Calculated properties

compound, space group, functional, formation energy from the elements [eV per atom], measured
Ce₂SnH₂, I4/mmm, r2SCAN, -0.78, -
Mo2C, R-3m, r2SCAN, -0.06, "Mo2C (hexagonal, P63/mmc): formation enthalpy = -11 kcal/mol"
Ba₃Ni₃Zn, Cmcm, r2SCAN, 0.03, -
Sc₂Ni₂Ga, Immm, r2SCAN, -0.62, -
Rb2TiPoSe2, C2/m, r2SCAN+rVV10, -1.25, -
Cu₂PdSiS₄, I-42m, r2SCAN, -0.46, -
LiMg₂ScSe₄, P2/m, r2SCAN, -1.61, -
La₂ScZrP₄, P2/m, r2SCAN, -1.69, -
Cs₂IrOCl₅, Cmcm, r2SCAN+rVV10, -1.48, -
Y₂CuGe₃, Fmmm, r2SCAN, -0.73, -
AgScP₂O₇, C2, r2SCAN, -2.51, -
Hf2NiSi2, P4/mbm, r2SCAN, -0.78, -
Ru2CuZn9, P4/mmm, r2SCAN, -0.13, -
Fe₂RhIr₉, P4/mmm, r2SCAN, -0.06, -
Cs₃PaSe₃, C2/m, r2SCAN+rVV10, -1.37, -
AgZn₂Ga, R3m, r2SCAN, 0.03, -
Cr₂Rh₅Ge, Pbam, r2SCAN, -0.29, -
LaPoI, Pmmn, r2SCAN+rVV10, -1.58, -
La2Rh5InSi2, P4/mbm, r2SCAN, -0.89, -
Ba₆Zn₂P, P2₁/c, r2SCAN, -0.39, -
La2Ni3PdSb4, P-4m2, r2SCAN, -0.80, -
K₂Ag₂Te₃, Cmcm, r2SCAN+rVV10, -0.61, -
NaLi₂AsS₄, Pmn2₁, r2SCAN, -0.95, -
C₄H₈ClLiO₂, P2₁2₁2₁, r2SCAN+rVV10, -0.56, -
Sr₂Mg₅Au₃, Cmc2₁, r2SCAN, -0.51, -
ZnSn₂F₆, P2₁/c, r2SCAN, -2.45, -
NaUPd₆, P4/mmm, r2SCAN, -0.41, -
CaLaSi2, Cmcm, r2SCAN, -0.69, -
BiICl₄, C2/c, r2SCAN+rVV10, -0.85, -
Sc₈CoCu₂, C2/m, r2SCAN, -0.16, -
Hf₂TaRu₅Si₂, P4/mbm, r2SCAN, -0.77, -
Cs₃SrMn₂F₉, P-3m1, r2SCAN+U, -3.25, -